DFT results

| formula | symmetry | system | functional | strain energy [meV atom⁻¹] | ⟨σ_∥⟩ (tension positive) [GPa] |
|---|---|---|---|---|---|
| tetragonal Bi₂OS₂ | #129 | +1% biaxial strain parallel to (001) | PET-MAD-S 1.6+D3(BJ) (machine-learned potential) | 2.395 | 1.763 |